| Formula | Space group | Case | Functional | Principal EFG component V_zz at H [10²¹ V/m²] | Field-gradient asymmetry (V_xx − V_yy)/V_zz at the H nucleus | C_Q(²H) [MHz] | ²H NQR frequency ν_+ [MHz] |
|---|---|---|---|---|---|---|---|
| (PH4)(HF2) | P-421m | element: H | r2SCAN+D4 | 1.66 | 0.01 | 0.114 | 0.086 |